DFT results

LiZn (Fd3̄m) by DFT (LDA) -> density of states within about 0.2 eV of the Fermi energy 0.295 states/eV per atom, average band velocity magnitude at EF 10.27 10⁵ m/s, isotropic shear modulus μ (Hill approximation) 33.73 GPa, polycrystalline Young's modulus (Hill) 84.23 GPa, C11 75.53 GPa, C12 46.00 GPa
InGaPI (P4mm) by DFT (LDA) -> density of states within about 0.2 eV of the Fermi energy 0.398 states/eV per atom, average band velocity magnitude at EF 7.145 10⁵ m/s
TiTaSi₄ (F222) by RPBE -> density of states within about 0.2 eV of the Fermi energy 0.262 states/eV per atom
MoRu₃ (P6₃/mmc) by DFT-r2SCAN -> density of states within about 0.2 eV of the Fermi energy 0.900 states/eV per atom
SiGe (P6₃/mmc) by DFT-PBE -> density of states within about 0.2 eV of the Fermi energy 0.371 states/eV per atom, average band velocity magnitude at EF 11.17 10⁵ m/s, structural energy difference relative to the R3̄m form 335.8 meV per atom
Ta₂IrAl (Pmmm), using the Ta₂CuAl cell parameters by DFT-PBEsol -> density of states within about 0.2 eV of the Fermi energy 0.615 states/eV per atom
Hg₂AsBr (P3m1), using the Hg₂AsCl cell parameters by TPSS -> density of states within about 0.2 eV of the Fermi energy 0.257 states/eV per atom, average band velocity magnitude at EF 7.167 10⁵ m/s
CrFeCo4Ge2 (R-3m), on the lattice of CrFeRh4Ge2 by DFT-PBEsol (remark: doubtful) -> density of states within about 0.2 eV of the Fermi energy 0.398 states/eV per atom, spin polarization P close to the Fermi level 87.29 %